Sc₃NbPd₁₂ (P4/mmm) | r2SCAN | imaginary dielectric function ε_2 (interband only) at 3 eV 23 | imaginary dielectric function ε_2 (interband only) at 5 eV 7.4
Tl₂OsBr₄F₂ (C2/m) | r²SCAN+rVV10 | nearest-neighbour Os–F distance 1.91 Å | nearest-neighbour Os–Br distance 2.50 Å | nearest-neighbour Tl–F distance 3.03 Å
PrPmO₂S (P3m1) | r2SCAN | electron density-of-states effective mass 1.0 m_e | effective density of states in the conduction band at room temperature 2.7e+19 per cm³ | energy of the next conduction band above the lowest one 2.07 eV | effective mass of a hole (m*_h) 1.3 m_e | effective hole mass for density of states calculations 2.8 m_e | effective density of states for holes at room temperature 1.2e+20 per cm³
Ti5Ta2FeCo2 (P4/mbm) | r2SCAN | EFG tensor eigenvalue V_zz for Ta 10.5 ×10²¹ V/m² | asymmetry parameter of the electric field gradient at Ta 0.47 | magnitude of the Ta quadrupole coupling constant 807 MHz | Ta NQR frequency ν_NQR (highest line) 169 MHz | EFG tensor eigenvalue V_zz for Fe -2.86 ×10²¹ V/m² | asymmetry parameter of the electric field gradient at Fe 0.00